Calculated properties

Q: What does PBEsol give for TaTiO<sub>4</sub> [Cmmm]?
A: The mean density of states in a window of roughly ±0.2 eV centred on E<sub>F</sub> is 0.555 states/eV per atom, the spin polarization near E<sub>F</sub> is 35.15 % and the largest atomic spin magnetic moment is 0.394 μB.